Simulation summary

DFT-HSE06 predicts that Cd2Zn3SSe4 (space group Cm) has a mean separation ⟨d⟩ between cadmium and its 4 closest neighbors of 2.620 Å. DFT-HSE06 gives Zn$_2$CdHgS$_3$Se (space group Pm, No. 6) a mean separation ⟨d⟩ between cadmium and its 4 closest neighbors of 2.556 Å and a mean separation ⟨d⟩ between zinc and its 4 closest neighbors of 2.396 Å. DFT-HSE06 predicts that Cd$_2$PbHgSTe$_3$ (space group Pm, No. 6) has a mean separation ⟨d⟩ between cadmium and its 4 closest neighbors of 2.808 Å and a mean separation ⟨d⟩ between lead and its 4 closest neighbors of 3.002 Å. DFT-r2SCAN gives Cd$_4$S$_3$Se (space group Cm, No. 8) a mean separation ⟨d⟩ between cadmium and its 4 closest neighbors of 2.574 Å. DFT-r2SCAN predicts that Be$_3$CdSe$_2$Te$_2$ (space group Fmm2, No. 42) has a mean separation ⟨d⟩ between cadmium and its 4 closest neighbors of 2.686 Å. DFT-r2SCAN predicts that Be$_3$CdTe$_4$ (space group Cm, No. 8) has a mean separation ⟨d⟩ between cadmium and its 4 closest neighbors of 2.742 Å and a mean separation ⟨d⟩ between beryllium and its 4 closest neighbors of 2.501 Å. DFT-r2SCAN gives ZnCdHg$_2$SeS$_2$Te (space group Pm, No. 6) a mean separation ⟨d⟩ between cadmium and its 4 closest neighbors of 2.633 Å and a mean separation ⟨d⟩ between zinc and its 4 closest neighbors of 2.504 Å. DFT-HSE06 predicts that Cd$_3$HgS$_3$Se (space group Pm, No. 6) has a mean separation ⟨d⟩ between cadmium and its 4 closest neighbors of 2.575 Å. DFT-r2SCAN predicts that CdHgZn$_4$Se$_2$Te$_4$ (space group P2, No. 3) has a mean separation ⟨d⟩ between cadmium and its 4 closest neighbors of 2.781 Å and a mean separation ⟨d⟩ between mercury and its 4 closest neighbors of 2.796 Å. DFT-HSE06 gives CdPb$_2$HgSTe$_3$ (space group Pm, No. 6) a mean separation ⟨d⟩ between cadmium and its 4 closest neighbors of 2.790 Å and a mean separation ⟨d⟩ between lead and its 4 closest neighbors of 3.125 Å. DFT-r2SCAN gives ZnCdHfO$_4$ (space group Amm2, No. 38) a mean separation ⟨d⟩ between cadmium and its 4 closest neighbors of 2.149 Å. DFT-r2SCAN gives MgZn2CdS3Se (space group Cm) a mean separation ⟨d⟩ between cadmium and its 4 closest neighbors of 2.566 Å and a mean separation ⟨d⟩ between zinc and its 4 closest neighbors of 2.370 Å. DFT-r2SCAN gives RhCdIn (space group Imma, No. 74) a mean separation ⟨d⟩ between cadmium and its 4 closest neighbors of 2.734 Å. DFT-r2SCAN gives Cd$_2$HgMgSSe$_3$ (space group Pm, No. 6) a mean separation ⟨d⟩ between cadmium and its 4 closest neighbors of 2.635 Å and a mean separation ⟨d⟩ between mercury and its 4 closest neighbors of 2.642 Å. DFT-r2SCAN predicts that Mg$_2$ZnCdSe$_4$ (space group Cm, No. 8) has a mean separation ⟨d⟩ between cadmium and its 4 closest neighbors of 2.637 Å and a mean separation ⟨d⟩ between zinc and its 4 closest neighbors of 2.487 Å. DFT-HSE06 predicts that MgCd3STe3 (space group Pm) has a mean separation ⟨d⟩ between cadmium and its 4 closest neighbors of 2.771 Å. DFT-HSE06 predicts that Mg$_5$CdS$_6$ (space group Cm, No. 8) has a mean separation ⟨d⟩ between cadmium and its 4 closest neighbors of 2.542 Å and a mean separation ⟨d⟩ between magnesium and its 4 closest neighbors of 2.453 Å.